Compound  Symmetry  System  Theory  Result
Co₂Pd₃  R3̄m  -  DFT-r2SCAN  highest magnetic moment on any atom 2.11 μ_B; volume magnetization μ0M 0.83 T; magnitude of the spin polarisation P at the Fermi energy 66 %; magnetic energy difference ΔE = E_other − EFM (lowest-energy other order) 7 meV per magnetic atom
CuPd₁₆Se₃₁  P1  -  DFT-r2SCAN  volume 20.6 Å³/atom
TlLaP₂S₆  P2₁/c  -  HSEsol  E_f -0.97 eV atom⁻¹
Rh₃Te₂  Cmcm  face: (0 1 0), rich: Te  r²SCAN+rVV10  minimum surface energy among (010) terminations at the Te-rich end of the chemical potential range 0.48 J/m^2; work function of the most stable (010) termination in the Te-rich limit 4.87 eV
KLaW₂O₈  C2/m  (110) surface plane  r²SCAN+rVV10  depth of the valence band maximum below the vacuum level in semilocal DFT 6.46 eV; χ (semilocal DFT) 2.31 eV
Sc3Ir4Al  Pmmm  -  DFT-r2SCAN  E_f -1.08 eV atom⁻¹
Ba2IrO4  I4/mmm  -  DFT-PBEsol  E_f -2.00 eV atom⁻¹
Sc₂GeSe  I4₁/amd  -  r²SCAN+rVV10  E_f -1.45 eV atom⁻¹
Ni2P2O7  C2/m  neutral O vacancy  r²SCAN+U  change in total supercell magnetisation on introducing a vacancy 0.00 μ_B
HgCd₂Se₂S  Cmc2₁  -  r²SCAN with spin-orbit coupling  overall uniaxial spin fraction at the valence band maximum in r²SCAN 78 %; spin splitting at the bottom of the conduction band with the r2SCAN meta-GGA 0.000 meV; CBM k-linear spin-splitting strength (r2SCAN+SOC) 0.22 eV Å; Rashba contribution to the spin texture at the conduction band edge (r2SCAN) 100 %; proportion of conduction band edge spin polarization along one axis, r2SCAN meta-GGA 55 %; overall weight of one spin axis in the CB-edge spin texture with the r2SCAN meta-GGA 55 %
LaI₃  Cmcm  -  r²SCAN+rVV10  modulus of rigidity (G) 12 GPa; tensile modulus 30 GPa
LaGaTe₂  Pmc2₁  -  r²SCAN+rVV10  magnetic moment per atom 0.00 μ_B/atom
Ti2Ge  I4/mcm  slab: large  RPBE  E_ads(H) from RPBE -0.95 eV
LaGeBi  Cmcm  (131) surface  DFT-r2SCAN  vacuum work function 3.64 eV
Ti₄N  C2/m  (201̄) surface plane, sites: 1  RPA, on RPBE's structures  RPA adsorption energy of H -1.16 eV
CuZn₃InS₅  Cm  -  DFT-r2SCAN  modulus of rigidity (G) 31 GPa; tensile modulus 82 GPa